Calculated properties

DFT-HSE06 gives a neutral Te monovacancy (VTe) (site 6 of 6) in trigonal Hg5ZnTe6 (space group P3m1, trigonal) (calculated in a cell of 48 atoms) a computed largest gap near EF of 0.423 eV and a computed HOMO-LUMO energy gap ΔEHL of 0.423 eV.

HSE03 predicts that a neutral S vacancy (site 2 of 3) in a sheet of Bi5SbS3Te6 (30-atom cell) (remark: doubtful: the cells may differ in a second way, such as a distortion that only some of them made, so their differences needn't come from the stated change) has a computed largest gap near EF of 1.069 eV and a computed HOMO-LUMO energy gap ΔEHL of 1.069 eV.

rev-vdW-DF2 predicts that a P atom occupying a Se lattice site (PSe) (site 2 of 3) in orthorhombic Cd3Se2Te (space group Fdd2, orthorhombic) (1-in-8 replacement) has a computed largest gap near EF of 0.325 eV and a computed HOMO-LUMO energy gap ΔEHL of 0.000 eV.

DFT-HSE06 gives a neutral K vacancy in KNaSn2Cl6 (space group R3) (40-atom cell) a computed largest gap near EF of 2.464 eV and a computed HOMO-LUMO energy gap ΔEHL of 0.000 eV.